Computed values

When PbHgSeTe (space group No. 25) is calculated with GGA-PBEsol (remark: without LO-TO splitting), the highest zone-center phonon is 136 cm⁻¹.
When Te₂SbAsCl₂ (space group No. 8) is calculated with rVV10 (remark: without LO-TO splitting), the highest zone-center phonon is 225 cm⁻¹.
When Xe (space group No. 194) (at a pressure of 1.5 GPa) is calculated with DFT-LDA (remark: without LO-TO splitting), the highest zone-center phonon is 78 cm⁻¹.
We ran MACE-MPA-0 (machine-learned potential) on Au2Co2TeO6 (space group C2/m) (remark: without LO-TO splitting) and found that its highest zone-center phonon is 584 cm⁻¹.
We ran rVV10 on C4H5BrN2O (space group P-1) (at 1 GPa) (remark: without LO-TO splitting) and found that its highest zone-center phonon is 3490 cm⁻¹.
When Ga₂PAs (space group No. 115) (lattice parameters set to In₂PAs values) is calculated with PET-OMAD-S+D3(BJ) (machine-learned potential) (remark: without LO-TO splitting), the highest zone-center phonon is 271 cm⁻¹.
We ran DFT-LDA on L10 NiFe (space group No. 123) (remark: without LO-TO splitting) and found that its highest zone-center phonon is 300 cm⁻¹.
We ran GGA-PBEsol on AlGaN₂ (space group No. 156) (+2.4% strain along the [0001] axis, no transverse cell relaxation) (remark: without LO-TO splitting) and found that its highest zone-center phonon is 670 cm⁻¹.
When VRuCoGa (space group No. 99) is calculated with HSE (remark: without LO-TO splitting), the highest zone-center phonon is 333 cm⁻¹.
When Zr₅In (space group No. 65) is calculated with MACE-MPA-0 (machine-learned potential) (remark: without LO-TO splitting), the highest zone-center phonon is 133 cm⁻¹.
We ran HSE on LaCuGe (space group No. 187) (remark: without LO-TO splitting) and found that its highest zone-center phonon is 210 cm⁻¹.
We ran DFT-LDA on Ca₈Co (space group No. 225) (remark: without LO-TO splitting) and found that its highest zone-center phonon is 216 cm⁻¹.